Simulation summary

With LDA, we obtain for a neutral Sc interstitial in Sc6InS4 [P21/m] (44-atom cell) a N(E) within ~0.4 eV of E<sub>F</sub> of 0.630 states/eV per atom.
With r²SCAN, we obtain for a neutral vacancy on the Sc sublattice in ScZr<sub>3</sub>N [Pm-3m, #221] (35-atom supercell) a N(E) within ~0.4 eV of E<sub>F</sub> of 0.828 states/eV per atom.
With vdW-DF-C09, we obtain for a Co-on-Ir substitution (site 3 of 3) in VCr<sub>4</sub>Ir<sub>5</sub> [P4/mmm, #123] (10% Co doping) a N(E) within ~0.4 eV of E<sub>F</sub> of 1.036 states/eV per atom.
Calculations on a neutral W antisite on the Mo site (14-fold site) in ordered W<sub>0.5</sub>Mo<sub>0.5</sub> [R3, #146] (32-atom supercell) with PBEsol yield a N(E) within ~0.4 eV of E<sub>F</sub> of 0.542 states/eV per atom.
With HSE03, we obtain for Ni substituting for Pt in Fe2PtPd [P2/m] (1 in 8) a N(E) within ~0.4 eV of E<sub>F</sub> of 0.442 states/eV per atom, a spin polarisation of the electronic states near the Fermi level of -56.86 %, a net magnetic moment of the simulation cell (spin only) of 58.06 Bohr magnetons and a maximum spin magnetic moment on a single atom of 3.434 Bohr magnetons.
With optB88-vdW, we obtain for a Nb-on-Sc substitution (next to 4 In and 8 Sc) in ordered Sc<sub>3</sub>In<sub>0.5</sub>Ga<sub>0.5</sub> [P4/mmm, #123] (site fraction 1/24) a N(E) within ~0.4 eV of E<sub>F</sub> of 1.331 states/eV per atom.
Calculations on Nb2C [P-3m1] with AM05 yield a N(E) within ~0.4 eV of E<sub>F</sub> of 0.513 states/eV per atom.
With HSEsol, we obtain for a Na-on-Ca substitution in CaCu<sub>2</sub>Zn<sub>3</sub> [P6/mmm, #191] (site fraction 1/6) a N(E) within ~0.4 eV of E<sub>F</sub> of 0.362 states/eV per atom.
Calculations on ordered W<sub>1.5</sub>Mo<sub>1.5</sub>Ni [P4mm, #99] with LDA yield a N(E) within ~0.4 eV of E<sub>F</sub> of 0.863 states/eV per atom.
With PBEsol, we obtain for NiCuTe [F-43m, #216] a N(E) within ~0.4 eV of E<sub>F</sub> of 0.516 states/eV per atom.
Calculations on a Zn-on-Ni substitution (6-fold site) in Ti<sub>4</sub>Ni<sub>7</sub>Ge<sub>6</sub> [Im-3m, #229] (site fraction 1/14) with LDA (VWN) yield a N(E) within ~0.4 eV of E<sub>F</sub> of 0.871 states/eV per atom.
Calculations on Sc<sub>2</sub>ZrGa<sub>2</sub> [P4/mbm, #127] with r²SCAN yield a N(E) within ~0.4 eV of E<sub>F</sub> of 1.049 states/eV per atom.